r2SCAN meta-GGA predicts that ScRu2Ge2 [I4/mmm] has an excess of occupied over unoccupied states in the immediate vicinity of E_F of 19 % and a smaller of the densities of states just below and just above the Fermi level of 0.42 per eV per atom.
r2SCAN meta-GGA predicts that Ti3N [P-31c, no. 163] has an excess of occupied over unoccupied states in the immediate vicinity of E_F of 31 % and a smaller of the densities of states just below and just above the Fermi level of 0.58 per eV per atom.